Simulation summary

When the C-Ga pair (C_O–Ga_In) in c-In2O3 (ground-state structure at each charge state q) is calculated with HSE06 (remark: not checked against measurements), the min. slope of formation energy vs. (001) biaxial tensile strain across orientational variants of the defect, q = +4, EF = VBM is -258 meV/%, the largest (most positive) strain derivative of the formation energy among defect orientations, (001) biaxial tension, charge state +4, Fermi level at the valence band maximum is -70 meV/%, the strain sensitivity of the defect formation energy under [110] uniaxial tensile stress, signed minimum over orientations (q = +4, Fermi level at VBM) is -121 meV/% and the max ∂E_form/∂ε for [110] uniaxial stress, tension positive, maximum taken over orientations, charge state q = +4, εF = VBM is 12 meV/%.
We ran DD-r2SCAN on the C-P pair (C_O–P_Si) in alpha-quartz SiO2 (ground-state structure at each charge state q) (remark: the supercell may bias an open shell's anisotropy; not checked against measurements) and found that its slope of the defect formation energy versus biaxial strain in the (001) plane (tensile positive) for charge state 0 is -7 meV/%, its strain sensitivity of the defect formation energy under [100] uniaxial tensile stress, signed minimum over orientations (q = 0) is -23 meV/% and its highest slope of formation energy vs. tensile strain among defect orientations, uniaxial stress along [100], charge 0 is 25 meV/%.
When the Nb-O pair (Nb_Zr–O_i) in monoclinic ZrO2 (P21/c) (ground-state structure at each charge state q) is calculated with r²SCAN (remark: the supercell may bias an open shell's anisotropy; not checked against measurements), the strain derivative of the defect formation energy, dE_f/dε, for biaxial tension in the (001) plane, q = -2, EF at the VBM is 54 meV/% and the slope of defect formation energy vs. tensile strain, uniaxial stress along [100], charge -2, Fermi level at the valence band edge is 0 meV/%.
We ran r²SCAN on the Al-Ti pair (Al_Hf–Ti_Hf) in polar orthorhombic HfO2 (Pca21) (ground-state structure at each charge state q) (remark: the pair may not be bound; the supercell may bias an open shell's anisotropy; not checked against measurements) and found that its strain derivative of the defect formation energy, dE_f/dε, for biaxial tension in the (001) plane, q = -3, EF at the VBM is -58 meV/% and its slope of defect formation energy vs. tensile strain, uniaxial stress along [100], charge -3, Fermi level at the valence band edge is 1 meV/%.
We ran HSEsol on Ca on Y's site next to Zr on Y's site in cubic Y2O3 (Ia-3) (in its lowest form at each charge) (remark: the supercell may bias an open shell's anisotropy; not checked against measurements) and found that its min. slope of formation energy vs. (001) biaxial tensile strain across orientational variants of the defect, q = +1, EF = VBM is 25 meV/%, its largest (most positive) strain derivative of the formation energy among defect orientations, (001) biaxial tension, charge state +1, Fermi level at the valence band maximum is 52 meV/%, its strain sensitivity of the defect formation energy under [110] uniaxial tensile stress, signed minimum over orientations (q = +1, Fermi level at VBM) is -1 meV/% and its max ∂E_form/∂ε for [110] uniaxial stress, tension positive, maximum taken over orientations, charge state q = +1, εF = VBM is 43 meV/%.
When the W-Y pair (W_Hf–Y_Hf) in HfZrO4 (Pc) (ordered phase of the alloy, minimum-energy defect configuration at each q) is calculated with DD-r2SCAN (remark: the supercell may bias an open shell's anisotropy; not checked against measurements), the strain derivative of the defect formation energy, dE_f/dε, for biaxial tension in the (001) plane, q = -1, EF at the VBM is -88 meV/% and the slope of defect formation energy vs. tensile strain, uniaxial stress along [100], charge -1, Fermi level at the valence band edge is 6 meV/%.
When the Y-vacancy pair (Y_Al–Va_O) in α-Al2O3 (ground-state structure at each charge state q) is calculated with HSE06 (remark: the supercell may bias an open shell's anisotropy; not checked against measurements), the strain derivative of the defect formation energy, dE_f/dε, for biaxial tension in the (001) plane, q = +1, EF at the VBM is -246 meV/%, the strain sensitivity of the defect formation energy under [100] uniaxial tensile stress, signed minimum over orientations (q = +1, Fermi level at VBM) is -102 meV/% and the max ∂E_form/∂ε for [100] uniaxial stress, tension positive, maximum taken over orientations, charge state q = +1, εF = VBM is -63 meV/%.
We ran DD-r2SCAN on the Ca-Li pair (Ca_Ga–Li_Ga) in beta-Ga2O3 (ground-state structure at each charge state q) (remark: the supercell may bias an open shell's anisotropy; not checked against measurements) and found that its slope of the defect formation energy versus biaxial strain in the (001) plane (tensile positive) for charge state 0 is -296 meV/% and its strain coefficient of the formation energy for uniaxial stress along [100], tension positive, charge state q = 0 is -97 meV/%.
When vanadium on the Mg site in B1 MgO (ground-state structure at each charge state q) is calculated with r²SCAN (remark: the supercell may bias an open shell's anisotropy; not checked against measurements), the min. slope of formation energy vs. (001) biaxial tensile strain across orientational variants of the defect, q = +2, EF = VBM is -41 meV/%, the largest (most positive) strain derivative of the formation energy among defect orientations, (001) biaxial tension, charge state +2, Fermi level at the valence band maximum is -25 meV/%, the strain sensitivity of the defect formation energy under [110] uniaxial tensile stress, signed minimum over orientations (q = +2, Fermi level at VBM) is -20 meV/% and the max ∂E_form/∂ε for [110] uniaxial stress, tension positive, maximum taken over orientations, charge state q = +2, εF = VBM is -12 meV/%.
When Co on Sn's site in rutile SnO2 (P42/mnm) (in its lowest form at each charge) is calculated with r²SCAN (remark: the spin is unsure; the supercell may bias an open shell's anisotropy; not checked against measurements), the strain derivative of the defect formation energy, dE_f/dε, for biaxial tension in the (001) plane, q = +1, EF at the VBM is 142 meV/% and the slope of defect formation energy vs. tensile strain, uniaxial stress along [100], charge +1, Fermi level at the valence band edge is 28 meV/%.
We ran DD-r2SCAN on the Y-Y pair (Y_Zr–Y_Zr) in zircon (ZrSiO4) (ground-state structure at each charge state q) (remark: the supercell may bias an open shell's anisotropy; not checked against measurements) and found that its strain derivative of the defect formation energy, dE_f/dε, for biaxial tension in the (001) plane, q = -1, EF at the VBM is -344 meV/%, its strain sensitivity of the defect formation energy under [100] uniaxial tensile stress, signed minimum over orientations (q = -1, Fermi level at VBM) is -186 meV/% and its max ∂E_form/∂ε for [100] uniaxial stress, tension positive, maximum taken over orientations, charge state q = -1, εF = VBM is -141 meV/%.
When the F-N pair (F_O–N_O) in HfSiO4 (I41/amd) (ground-state structure at each charge state q) is calculated with HSE06 (remark: the supercell may bias an open shell's anisotropy; not checked against measurements), the strain derivative of the defect formation energy, dE_f/dε, for biaxial tension in the (001) plane, q = +1, EF at the VBM is -70 meV/%, the strain sensitivity of the defect formation energy under [100] uniaxial tensile stress, signed minimum over orientations (q = +1, Fermi level at VBM) is -95 meV/% and the max ∂E_form/∂ε for [100] uniaxial stress, tension positive, maximum taken over orientations, charge state q = +1, εF = VBM is 27 meV/%.
We ran DD-r2SCAN on La on Ca's site next to Na on Ca's site in CaF2 (Fm-3m) (in its lowest form at each charge) (remark: the supercell may bias an open shell's anisotropy; not checked against measurements) and found that its min. slope of formation energy vs. (001) biaxial tensile strain across orientational variants of the defect, q = -1, EF = VBM is -162 meV/%, its largest (most positive) strain derivative of the formation energy among defect orientations, (001) biaxial tension, charge state -1, Fermi level at the valence band maximum is -115 meV/%, its strain sensitivity of the defect formation energy under [110] uniaxial tensile stress, signed minimum over orientations (q = -1, Fermi level at VBM) is -53 meV/% and its max ∂E_form/∂ε for [110] uniaxial stress, tension positive, maximum taken over orientations, charge state q = -1, εF = VBM is -28 meV/%.
When Na on Cd's site next to a vacancy of Cd in zinc-blende CdTe (F-43m) (in its lowest form at each charge) is calculated with HSE06 (remark: the pair may not be bound; not checked against measurements), the min. slope of formation energy vs. (001) biaxial tensile strain across orientational variants of the defect, q = -3, EF = VBM is 29 meV/%, the largest (most positive) strain derivative of the formation energy among defect orientations, (001) biaxial tension, charge state -3, Fermi level at the valence band maximum is 36 meV/%, the strain sensitivity of the defect formation energy under [110] uniaxial tensile stress, signed minimum over orientations (q = -3, Fermi level at VBM) is 12 meV/% and the max ∂E_form/∂ε for [110] uniaxial stress, tension positive, maximum taken over orientations, charge state q = -3, εF = VBM is 19 meV/%.
We ran DD-r2SCAN on the C-N pair (C_N–N_O) in sinoite (Si2N2O) (ground-state structure at each charge state q) (remark: the supercell may bias an open shell's anisotropy; not checked against measurements) and found that its strain derivative of the defect formation energy, dE_f/dε, for biaxial tension in the (001) plane, q = +1, EF at the VBM is 143 meV/% and its slope of defect formation energy vs. tensile strain, uniaxial stress along [100], charge +1, Fermi level at the valence band edge is 140 meV/%.
When the Hf-N pair (Hf_Ge–N_O) in α-quartz GeO2 (P3121) (ground-state structure at each charge state q) is calculated with HSE06 (remark: the pair may not be bound; the supercell may bias an open shell's anisotropy; not checked against measurements), the slope of the defect formation energy versus biaxial strain in the (001) plane (tensile positive) for charge state 0 is -76 meV/%, the strain sensitivity of the defect formation energy under [100] uniaxial tensile stress, signed minimum over orientations (q = 0) is -53 meV/% and the highest slope of formation energy vs. tensile strain among defect orientations, uniaxial stress along [100], charge 0 is 9 meV/%.